{"compound": "cubic Ni1 O6 Sr2 Zr1", "space_group": "Fm-3m, cubic", "method": "r2SCAN+U", "Vzz(Sr) [×10²¹ V/m²]": 0.00, "Vzz(Ni) [×10²¹ V/m²]": 0.00, "Vzz(Zr) [×10²¹ V/m²]": 0.00, "Vzz(O) [×10²¹ V/m²]": 10.7, "EFG asymmetry parameter η at the O site": 0.00, "abs(CQ) for O [MHz]": 6.65}
{"compound": "tetragonal Bi2 O4 Pd1", "space_group": "P4/ncc, tetragonal", "method": "r2SCAN shifted to the HSE06 gap", "computed excess of the optical onset over the energy gap [eV]": 1.07, "energy at which direct absorption first reaches 10 per micrometre [eV]": 3.59, "α at 589 nm (direct transitions only) [per μm]": 0.00, "ideal solar conversion efficiency of a 0.5 micron thick PV cell without phonon-assisted absorption [%]": 6.1}